Simulation summary

Calculations on Se₂S [C2, No. 5] with M06-SX yield a computed energy gap of 2.4 eV.

With N12-SX, we obtain for CoNb₇ [Pm3̄, No. 200] a computed energy gap of 0.0 eV.

With hybrid DFT (HSE06), we obtain for MgUBa₂S₆ [Fm3̄m, No. 225] a computed energy gap of 1.7 eV.

With rev-vdW-DF2, we obtain for Ge₂SiC [R3̄m, No. 166] (pressurized to 0.5 GPa) a computed energy gap of 0.0 eV.

With HSE12, we obtain for Pb₂SnSTe₂ [C2/c, No. 15] a computed energy gap of 0.6 eV.

Calculations on ZnNiCo₂Mg₄ [R3̄m, No. 166] with DFT (r2SCAN) yield a computed energy gap of 0.0 eV.

Calculations on CeS [Fm-3m] with r2SCAN+SOC yield a computed energy gap of 0.0 eV. In experiments on it, the band gap is 0 eV (cubic, metallic, no gap).

With GW (G₀W₀@HSE06), we obtain for ZnAg₃KC₆N₆ [P312, No. 149] a computed energy gap of 5.2 eV.

Calculations on Mg₂AsP₇ [P1, No. 1] (-3% strain along the [001] axis, no transverse cell relaxation) with B3LYP yield a computed energy gap of 1.5 eV.

Calculations on ZrSe₃ [Cmcm, No. 63] with HSE06+D3(BJ) yield a computed energy gap of 1.0 eV. Experimentally, ZrSe3 (ZrSe3 type, P21/m) has an optical gap of 1.25 eV.

Calculations on wurtzite HgSe with optB88-vdW yield a computed energy gap of 0.0 eV. Experimentally, HgSe (F-43m) has a band gap of 0.0 eV (zero-gap material).

With hybrid DFT (HSE06), we obtain for NaRuBiSbO6 [R3] (+2.4% biaxial strain in the (0001) plane, other dimensions held) a computed energy gap of 0.0 eV.

With hybrid DFT (HSE06), we obtain for PdAg [Pmmn] a computed energy gap of 0.0 eV.

With B3PW91, we obtain for BiAs7S12 [Pm] (+1.6% biaxial strain in the (010) plane) a computed energy gap of 2.1 eV.

Calculations on C₄H₂₀Al₄Cl₂P₂O₆ [P1̄, No. 2] with LC-ωPBE yield a computed energy gap of 8.1 eV.

Calculations on Al₆PtNiRh₄ [C2/m, No. 12] with hybrid DFT (HSE06) yield a computed energy gap of 0.0 eV.

With hybrid DFT (HSE06), we obtain for Pt₂Co₃W₃ [Pmm2, No. 25] a computed energy gap of 0.0 eV.

With mBEEF, we obtain for Hf₂OCl₅ [I4/mmm, No. 139] ((001)-plane biaxial strain: +1%) a computed energy gap of 0.0 eV.

With hybrid DFT (HSE06), we obtain for Bi₄SSeTe₄ [R3m, No. 160] (uniaxial [112̄0] strain of -1%) a computed energy gap of 0.5 eV.

With MS0, we obtain for HfPtNi4 [F-43m] (+3.38% shear strain between [001] and [110]) a computed energy gap of 0.0 eV.

Calculations on Sn₂RhNiLa [P4/nmm, No. 129] with TM yield a computed energy gap of 0.0 eV.

Calculations on Al₆Te₂S [C2/m, No. 12] (fixed Sc₆Te₂S cell) with DFT-PBEsol yield a computed energy gap of 0.0 eV.

With rSCAN, we obtain for TiWCSi [R3m] (-1.2% biaxial strain in the (0001) plane) a computed energy gap of 0.0 eV.

Calculations on Bi₃Zn₂Mg₂Na [R3̄m, No. 166] with DFT-PBEsol yield a computed energy gap of 0.0 eV.